{"formula": "MgZr3Pt2", "sg": "P4/mmm", "xc": "GGA-PBEsol", "lowest optical phonon at the zone centre (negative if imaginary) [cm⁻¹]": 62.50}
{"formula": "AuCoNa₂O₄", "sg": "#6", "case": "under 8 GPa pressure", "xc": "r²SCAN", "net magnetic moment [μB/atom]": 0.00}
{"formula": "Ge₇S₂Se₂Te₃", "sg": "#166", "xc": "MACE-MPA-0 (machine-learned potential)", "shear modulus (Hill average) [GPa]": 30.49, "Young's modulus (Hill average) [GPa]": 77.88, "elastic constant C11 [GPa]": 95.83, "elastic constant C12 [GPa]": 35.83, "elastic constant C13 [GPa]": 45.27, "elastic constant C33 [GPa]": 80.06}
{"formula": "AlGaIn₂O₆", "sg": "#8", "case": "-0.5% isotropic strain within the (010) plane", "xc": "LDA", "calculated band gap [eV]": 1.85}